## MnPd5Ga (P4/mmm), Ag substituting for Pd (12-fold site), 1 in 20
DFT-PBEsol results
substitutional energy: 0.1 eV

## LiAcSbH (P3m1), neutral vacancy on the actinium sublattice (V_Ac), 32-atom supercell
DFT-PBEsol results
theoretical largest spacing between adjacent energy levels near the Fermi level: 1.225 eV
theoretical gap between the highest occupied and lowest unoccupied levels: 0.000 eV

## CrPd12Sn3 (P4/mmm), zinc at the tin position (Zn_Sn) (site 1 of 2), substituted fraction x = 1/6
DFT (r2SCAN) results
unit cell dimension a: 3.974 Å
c-axis lattice parameter: 15.73 Å
average distance from the dopant site to its 12 nearest neighbors: 2.789 Å
relative change in volume per atom: -1.210 %

## PdNi5PtGe4 (P3m1)
hybrid DFT (HSE06) results
average DOS within approximately ±0.4 eV of the Fermi level: 0.348 states/eV per atom

## ordered Sr2Zn0.5Cd0.5Ge2OS6 (P-4)
DFT-PBEsol results
mean electronic dielectric constant ε_∞: 5.087
polarization-averaged long-wavelength refractive index: 2.256
optical birefringence (extraordinary minus ordinary): 0.115

## HfTaSe2Te2 (P2/m), sheet, 1 layer
optB88-vdW results
WF: 4.7 eV

## ordered CoGe0.625Si0.375 (R3), palladium at the cobalt position (Pd_Co) (site 4 of 4), substituted fraction x = 1/16
hybrid DFT (HSE06) results
substitutional energy: -0.4 eV

## Nb2V3Al(10-10) surface (P63/mmc), t_film = 8.4 Å
SG4 results
average DOS within approximately ±0.2 eV of the Fermi level: 1.220 states/eV per atom

## CaPtP (Pmc21), neutral P vacancy (site 2 of 2), 24-atom cell
DFT (r2SCAN) results
average nearest-neighbor outward relaxation at the defect site: -0.015 Å
maximum host-atom displacement Δr_max: 0.147 Å

## La2Pt6Zn, (0001) slab, ~12 Å thick, indexed on the ordered crystal's axes, outermost Pt replaced by Ir
DFT (r2SCAN) results
average DOS within approximately ±0.2 eV of the Fermi level: 0.891 states/eV per atom

## ordered Hf0.5Ti0.5Ni(11-20) surface (R-3m), t_film = 8.3 Å
MGGAC results
average DOS within approximately ±0.2 eV of the Fermi level: 0.768 states/eV per atom

## UPtGa5 (P4/mmm), aluminum at the gallium position (Al_Ga) (12-fold site), dopant: Al, 5%
DFT-PBEsol results
remark: not the ground state; doubtful
net magnetic moment of the simulation cell (spin only): 3.737 μB